Ga3Al7Se15 (space group Cc) was studied in r²SCAN, where its bulk modulus equals 33 GPa.
Within HSE06, the lanthanum indium aluminum nitride La4InAl3N8 (space group P3121, #152) is found to have a theoretical band gap of 3.50 eV.
the bismuth titanium oxide Bi2Ti2O7 (space group I-42d, #122) (gap: G0W0, wavelength: 248, period: 100, width: 30, height: 150) was studied in r2SCAN with the gap of G0W0 from r2SCAN, with independent particles, where its film's refractive index n at 248 nm equals 3.41 and its film's extinction coefficient k at 248 nm equals 1.38.
Within r2SCAN+rVV10, the rubidium sodium niobium selenide RbNaNb2Se4 (space group R3m, #160) is found to have a bulk modulus of 68 GPa.
Within r²SCAN, PaBO4 (space group I41/amd, #141) is found to have a net magnetic moment of 0.00 μB per atom.
Within r²SCAN, Mg(BF4)2 (space group P-3m1, #164) is found to have a shear modulus of 23 GPa and a Young's modulus of 55 GPa.
Experiment gives Ni2GeO4 (Fd-3m) an ordered moment of 2.2 μB (cubic, for Ni, 4.2 K). Ni2GeO4 (space group Fd-3m, #227) was studied in r²SCAN, where its largest atomic moment equals 1.65 μB, its magnetisation equals 0.00 T and its lead of parallel spins over the best other order equals -4.8 meV per magnetic atom.
Within r²SCAN, the CuAl2-type Ta2Ni(1 1 2) surface (nonmagnetic calculation) is found to have a surface energy of 2.91 J/m².